Computed values

gas-phase reaction [PbF2]2 → 2 PbF2 | ωB97M(2)//PBE0-D3(BJ) (remark: not checked against measurements) | enthalpy of dissociation at 298 K: 173.2 kJ/mol
gas-phase reaction [BH2Br]2 → 2 BH2Br | PBE0-D3(BJ) (remark: not checked against measurements) | enthalpy of dissociation at 298 K: 115.4 kJ/mol | reaction entropy at a temperature of 298 K and a pressure of 1 bar: 170 J/(mol K)
gas-phase reaction [BeH2]2 → 2 BeH2 | CCSD(T)//PBE0-D3(BJ) (remark: not checked against measurements) | enthalpy of dissociation at 298 K: 131.6 kJ/mol
gas-phase reaction [Nb(OEt)5]2 → 2 Nb(OEt)5 | PBE0-D3(BJ) (remark: not checked against measurements) | enthalpy of dissociation at 298 K: 134.8 kJ/mol | reaction entropy at a temperature of 298 K and a pressure of 1 bar: 254 J/(mol K)
gas-phase reaction [AlH3]2 → 2 AlH3 | r²SCAN-D4//PBE0-D3(BJ) (remark: not checked against measurements) | enthalpy of dissociation at 298 K: 159.4 kJ/mol
gas-phase reaction Al2(CH3)4Cl2 → 2 Al(CH3)2Cl | r²SCAN+rVV10//PBE0-D3(BJ) (remark: not checked against measurements) | ΔH_diss(298 K): 133.4 kJ/mol
the gas-phase reaction [GaH3]2 → 2 GaH3 | PBE0-D3(BJ) (remark: not checked against measurements) | enthalpy of dissociation at 298 K: 111.3 kJ/mol | reaction entropy at a temperature of 298 K and a pressure of 1 bar: 140 J/(mol K)
gas-phase reaction [LuF3]2 → 2 LuF3 | PBE0-D3(BJ) (remark: not checked against measurements) | enthalpy of dissociation at 298 K: 262.7 kJ/mol | reaction entropy at a temperature of 298 K and a pressure of 1 bar: 183 J/(mol K)